Calculations on a Cl atom (in Cl3Si; bonded to Si, and to Hf of the surface) of the adsorbed product of the step SiCl4 → SiCl3* + Cl* on pristine monoclinic HfO₂(-111) (adsorbate coverage of 0.76 per nm²) with r2SCAN on r2SCAN+rVV10 geometries (remark: the product may have lower forms) yield a Bader charge of Cl (ground state) of -0.74 e, a Bader charge of Cl (with the core hole, counting its charge) of 0.00 e and an adsorbate's gain of Bader electrons with the core hole (which overstates the charge transfer) of 0.16.